Y3C2Br in P-3m1, -0.75% biaxial strain parallel to (0001) by PET-OMat-S (machine-learned potential) -> elastic strain energy 1.355 meV/atom, average of the two in-plane principal stresses (tension taken as positive) -1.481 GPa